r2SCAN+rVV10 predicts that the reaction Hf(NMe2)4 → Hf(NMe2)3* + NMe2* (Hf(NMe2)4 = tetrakis(dimethylamido)hafnium) at a full inhibitor layer of pyridine (bound by pyridine → C5H4N* + ½ H2; 4.6 per nm²) on bare Mo(110) (1.54 nm² cell) (remark: not checked against measurements) has a reaction energy (from the separated reactants to the adsorbed products) of 1.04 eV.
RPBE//rev-vdW-DF2 predicts that the reaction AlH2(N(CH3)3)* → AlH2* + N(CH3)3* on Rh(111) (remark: this method puts whole depositions too far uphill; a bond is so stretched that an adsorbate may be little more than its pieces) has a reaction energy (each species adsorbed separately) of 0.78 eV.